Calculated properties

CsBr2F (Cm) by r2SCAN+rVV10 → magnetic moment per atom 0.00 μB/atom
RbScTe<sub>2</sub> (R-3m, #166) by DFT-r2SCAN → magnetic moment per atom 0.00 μB/atom
CLiNO (Cm, #8) by r2SCAN+rVV10 → magnetic moment per atom 0.00 μB/atom
C<sub>5</sub>H<sub>2</sub>NCl<sub>5</sub> (P1, #1) by r2SCAN+rVV10 → magnetic moment per atom 0.00 μB/atom
BaSrMo2O8 (I-4) by DFT-HSE06 → magnetic moment per atom 0.00 μB/atom
half-Heusler MnPdTe by DFT-r2SCAN → magnetic moment per atom 0.00 μB/atom
BaBe<sub>2</sub>N<sub>2</sub> (I4/mcm, #140) by DFT-HSE06 → magnetic moment per atom 0.00 μB/atom
1T-Cl<sub>2</sub>V by r2SCAN+U → magnetic moment per atom 0.00 μB/atom
Gd2ONF (P3m1) by DFT-r2SCAN → magnetic moment per atom 0.00 μB/atom
B<sub>3</sub>BeHfNi (Amm2, #38) by DFT-r2SCAN → magnetic moment per atom 0.00 μB/atom
calcite-type BFeO<sub>3</sub> by r2SCAN+rVV10 → magnetic moment per atom 0.00 μB/atom
H<sub>3</sub>Ir<sub>2</sub>LiO<sub>6</sub> (Cm, #8) by r2SCAN+D4 → magnetic moment per atom 0.17 μB/atom
AuBr<sub>4</sub>Rb<sub>2</sub> (P2/m, #10) by r2SCAN+rVV10 → magnetic moment per atom 0.00 μB/atom
C<sub>3</sub>TiU<sub>4</sub> (R-3m, #166) by DFT-r2SCAN (remark: the magnetic order is undecided) → magnetic moment per atom 0.25 μB/atom
Li<sub>2</sub>Pt<sub>3</sub>S<sub>4</sub> (Immm, #71) by DFT-r2SCAN → magnetic moment per atom 0.00 μB/atom
F<sub>5</sub>KSn (Cmcm, #63) by DFT-PBE → magnetic moment per atom 0.00 μB/atom